First-principles data

- bixbyite indium oxide, vacancy–fluorine complex (V_In–F_O), charge -2, on the In site with 6 O at 2.18 Å, atom: In with 5 O at 2.10 to 2.24 Å and 1 F at 2.21 Å, 2.2 Å from the defect: PBEsol ΔSCF on r²SCAN geometries (remark: such values missed their lab check, which had only other elements) core-level In 3d binding-energy shift (relative to the same site in the perfect crystal) -0.51 eV, core-level In 3d binding-energy shift (relative to the mean over In's sites in the perfect crystal) -0.50 eV
- amorphous-phase InGaZnO4, In atom (with a share of the trapped electrons; neighbours O at 2.21 and 2.41 Å; nearest metal Zn at 3.42 Å; 3.1 Å from the defect) at interstitial H (charge -1; as a hydroxyl; nearest metals Ga at 2.4 Å, In at 2.5 Å, In at 2.7 Å, In at 2.9 Å and In at 3.1 Å): r²SCAN ΔSCF (remark: not checked against measurements; a learned potential made the glass; metals trap two of the electrons, and in HSE06 such forms are almost never as stable as charge +1; includes a lasting rearrangement of the glass; without the cell's charged background, about 0.2 eV higher per unit of positive charge) core-level In 3d binding-energy shift (relative to its element's mean in the defect-free film) -0.27 eV
- bilayer of a-Al2O3 on top of a-InGaZnO4, In atom (bonded to 6 O at 2.05 to 2.38 Å; 3.5 Å into the amorphous InGaZnO4 from the interface) in a stack: PBEsol ΔSCF on HSE06 geometries (remark: atoms' shifts narrowly missed their lab check; one small model of the interface) core-level In 3d binding-energy shift (relative to the mean line inside the amorphous InGaZnO4) -0.07 eV, initial-state part of the In 3d shift (relative to the mean line inside the amorphous InGaZnO4) -0.14 eV, final-state (screening) part of the In 3d shift (relative to the mean line inside the amorphous InGaZnO4) 0.07 eV
- amorphous In-Ga-Zn oxide (In:Ga:Zn = 4:2:3), In atom (neighbours O at 2.12, 2.13, 2.15 and 2.22 Å; H at 1.87 Å; nearest metal In at 3.10 Å; 1.87 Å from the defect) at an O vacancy holding one H (charge +1; as H on metal; the missing O was bonded to 2 In and 1 Zn; nearest metals In at 2.0 Å, Zn at 2.1 Å, In at 2.1 Å, Ga at 3.5 Å and In at 3.5 Å): r²SCAN ΔSCF (remark: not checked against measurements; a learned potential made the glass; without the cell's charged background, about 0.2 eV higher per unit of positive charge) core-level In 3d binding-energy shift (relative to its element's mean in the defect-free film) 0.68 eV
- amorphous In-Ga-Zn oxide (In:Ga:Zn = 2:1:1), In atom (neighbours O at 2.09, 2.12, 2.21 and 2.23 Å; H at 1.74 Å; nearest metal Zn at 3.28 Å; 1.74 Å from the defect) at interstitial H (charge -1; as H on metal; nearest metals In at 1.7 Å, Zn at 2.3 Å, Ga at 3.0 Å, In at 3.4 Å and In at 3.4 Å): r²SCAN ΔSCF (remark: not checked against measurements; a learned potential made the glass; usually not the lowest form at this charge; without the cell's charged background, about 0.2 eV higher per unit of positive charge) core-level In 3d binding-energy shift (relative to its element's mean in the defect-free film) -0.51 eV
- amorphous In-Ga-Zn oxide (In:Ga:Zn = 1:1:2), In atom (neighbours O at 2.11, 2.15, 2.17, 2.20, 2.32 and 2.32 Å; nearest metal Zn at 3.11 Å), defect-free, quenched sample 4: HSE06 ΔSCF on r²SCAN geometries (remark: not checked against measurements; a learned potential made the glass) core-level In 3d binding-energy shift (relative to its element's mean in the defect-free film) -0.02 eV
- amorphous In-Ga-O with In:Ga = 1:1, In atom (neighbours O at 2.05, 2.10, 2.17, 2.17 and 2.26 Å; nearest metal Ga at 3.27 Å; 2.71 Å from the defect) at interstitial H (charge +1; as a hydroxyl; nearest metals In at 2.7 Å, In at 2.7 Å, In at 2.9 Å, Ga at 2.9 Å and In at 3.0 Å): r²SCAN ΔSCF (remark: not checked against measurements; a learned potential made the glass; without the cell's charged background, about 0.2 eV higher per unit of positive charge) core-level In 3d binding-energy shift (relative to its element's mean in the defect-free film) 0.40 eV
- amorphous 4:1:1 indium-gallium-zinc oxide, In atom (neighbours O at 2.11, 2.15, 2.17, 2.21 and 2.27 Å; nearest metal Ga at 3.29 Å; 2.17 Å from the defect) at an O vacancy (charge +2; the missing O was bonded to 3 In and 1 Ga; nearest metals In at 2.2 Å, Ga at 2.2 Å, In at 2.4 Å, In at 2.7 Å and Zn at 3.0 Å): HSE06 ΔSCF on r²SCAN geometries (remark: not checked against measurements; a learned potential made the glass; includes a lasting rearrangement of the glass; without the cell's charged background, about 0.2 eV higher per unit of positive charge) core-level In 3d binding-energy shift (relative to its element's mean in the defect-free film) 0.76 eV